First-principles data

According to r2SCAN+rVV10, Fm-3m Al(111) on Pna21 CdP2(110), fit 3 has a shortest distance across of 2.46 Å and an interface dipole of 0.196 eV.
According to r2SCAN+rVV10, orthorhombic Si$_{2}$CN$_{4}$(100)/cubic HfO$_{2}$(110) has a work of separation of 1.97 J/m², a shortest distance across of 1.63 Å and an interface dipole of 2.00 eV.
At the r2SCAN+rVV10 level, tetragonal SrHCl(001)/rhombohedral Ba$_{2}$NF(10$\bar{1}$4) shows a work of separation of 0.387 J/m², a shortest distance across of 3.19 Å and an interface dipole of 0.161 eV.
According to r2SCAN+rVV10, fcc Pt(111)/hexagonal Ti$_{2}$AlC(0001), fit 2 has a work of separation of 6.36 J/m², a shortest distance across of 2.44 Å and a contact potential of 1.06 eV.
According to r2SCAN, Mo2NiP (space group C2/m) has a density of 8.97 g/cm³, an energy above competing phases of 19 meV/atom, a cohesive energy of 5.24 eV/atom and a states at Fermi level of 0.61 per eV per atom.
According to DD-RSH-CAM, monoclinic scandium(III) oxide has a theoretical band gap of 6.43 eV. In experiments on Sc2O3 (bixbyite, Ia-3), the band gap is 6.3 eV.
According to HSE06 + spin-orbit coupling, the interface of Ga0.875In0.125As with Al0.3125In0.6875P on Al0.3125In0.6875P(001) has an electron barrier from the first layer into the second of 0.514 eV, a hole barrier from the first layer into the second of 0.641 eV, a theoretical first layer's gap of 0.946 eV and a theoretical second layer's gap of 2.10 eV.
According to r2SCAN+rVV10 with HSE06 band edges, the cubic CsF(100)/cubic BaF$_{2}$(110) heterojunction has a valence offset (film less substrate) of 1.10 eV and a conduction offset (film less substrate) of -0.391 eV.
At the r2SCAN+rVV10 level, tetragonal AgAlSe$_{2}$(101)/cubic GaSb(100), fit 2 shows a work of separation of 0.690 J/m², a shortest distance across of 2.37 Å and an interface dipole of 0.527 eV.
According to r2SCAN+rVV10 with HSE06 band edges, the cuprite Cu$_{2}$O(111)/hexagonal ScAl$_{3}$C$_{3}$(0001) heterojunction has a valence offset (film less substrate) of -0.892 eV and a conduction offset (film less substrate) of 0.330 eV.
At the r2SCAN level, orthorhombic yttrium nickel silicide Y$_{2}$Ni$_{3}$Si$_{5}$ (space group No. 72) shows a density of 5.52 g/cm³, an energy above competing phases of -3 meV/atom, a cohesive energy of 5.36 eV/atom and a states at Fermi level of 0.25 per eV per atom.
At the r2SCAN+rVV10 with HSE06 band edges level, P-3m1 CaCd2Sb2(0001) on P4/nmm LaOF(101) shows a valence offset (film less substrate) of 3.55 eV and a conduction offset (film less substrate) of -2.27 eV.
At the r2SCAN+rVV10 level, 1L-PtSe$_{2}$ in contact with Al(110) shows a unrelaxed work of separation of 0.871 J/m², a spacing of 2.37 Å, a work function of the contact of 4.10 eV and a change of vacuum level on adding the sheet of 0.726 eV.
At the r2SCAN+rVV10 level, rhombohedral CdCN$_{2}$(01$\bar{1}$2)/kesterite Cu$_{2}$ZnSnS$_{4}$(100) shows a work of separation of 0.345 J/m², a shortest distance across of 1.79 Å and an interface dipole of -1.06 eV.
According to r2SCAN+rVV10, Pm-3m SrHg(100) on Fm-3m NaCl(100), fit 2 (remark: this method failed a lab check: work of separation) has a work of separation of 0.269 J/m².
According to r2SCAN+rVV10, orthorhombic Cu$_{2}$SnTe$_{3}$(101)/hexagonal BN(0001) has a shortest distance across of 3.21 Å and an interface dipole of 0.265 eV.
At the r2SCAN+rVV10 level, P42/mnm GeO2(100) on F-43m CdTe(110) shows a work of separation of 0.328 J/m², a shortest distance across of 2.47 Å and an interface dipole of 0.527 eV.
According to r2SCAN+rVV10 with HSE06 band edges, the cubic HfC(100)/tetragonal NdOBr(001) interface (remark: this method failed a lab check: a barrier's change between two metals on one substrate; 4f levels left out) has an electron barrier of 1.59 eV and a hole barrier of 3.90 eV.
According to r2SCAN+rVV10, R-3m NaInSe2(10-14) on Pnma Sb2Se3(100), fit 2 has a work of separation of 0.294 J/m², a shortest distance across of 2.92 Å and an interface dipole of 0.0355 eV.
At the r2SCAN+rVV10 level, hexagonal YB$_{2}$(10$\bar{1}$0)/hexagonal Ba$_{4}$Ta$_{2}$O$_{9}$(0001) shows a shortest distance across of 2.24 Å.
According to r2SCAN+rVV10 with HSE06 band edges, the tetragonal CuAlS$_{2}$(101)/orthorhombic LaScO$_{3}$(001) heterojunction has a valence offset (film less substrate) of 2.62 eV and a conduction offset (film less substrate) of -0.0792 eV.
At the r2SCAN+rVV10 level, trigonal SiTe$_{2}$(01$\bar{1}$1)/orthorhombic SrCaSi(101) shows a shortest distance across of 2.30 Å and an interface dipole of 1.42 eV.
At the r2SCAN+rVV10 level, R-3m NaYS2(10-14) on Fm-3m CaS(100) shows a work of separation of 1.23 J/m², a shortest distance across of 2.78 Å and an interface dipole of 0.312 eV.
At the r2SCAN+rVV10 level, cubic KCl(100)/pyrite-type RuTe$_{2}$(100) shows a work of separation of 0.248 J/m², a shortest distance across of 3.50 Å and an interface dipole of -0.467 eV.
At the r2SCAN+rVV10 with HSE06 band edges level, the trigonal SrMg$_{2}$Bi$_{2}$(0001)/tetragonal SnO$_{2}$(100) heterojunction shows a valence offset (film less substrate) of 3.88 eV and a conduction offset (film less substrate) of 1.59 eV.
At the r2SCAN+rVV10 with HSE06 band edges level, the TiSi2-type RuAl$_{2}$(001)/cubic GaN(110) heterojunction shows a valence offset (film less substrate) of 2.15 eV and a conduction offset (film less substrate) of -0.257 eV.
According to r2SCAN, K on Ge(001) has an interface energy of -0.107 J/m².
According to r2SCAN+rVV10, hcp Er(0001)/hexagonal Ho(0001) has a work of separation of 2.68 J/m², a shortest distance across of 3.46 Å and a contact potential of -0.00393 eV.
At the r2SCAN+rVV10 with HSE06 band edges level, the monoclinic Lu$_{2}$WO$_{6}$(001)/monoclinic SrBi$_{2}$O$_{4}$(100) heterojunction shows a valence offset (film less substrate) of -1.40 eV and a conduction offset (film less substrate) of -0.189 eV.
According to HSE06 with r2SCAN's spin-orbit shift, ZrNCl/SnS bilayer (remark: unreliable, as it has next to no gap) has a theoretical lower sheet's gap of 2.13 eV and a theoretical upper sheet's gap of 2.88 eV.
According to r2SCAN+rVV10, rutile IrO$_{2}$(100)/cubic Cu$_{3}$NbS$_{4}$(110) has a shortest distance across of 1.86 Å.
At the HSE06 with r2SCAN's spin-orbit shift level, PbI$_{2}$/WSe$_{2}$ bilayer shows a theoretical lower sheet's gap of 1.72 eV and a theoretical upper sheet's gap of 2.54 eV.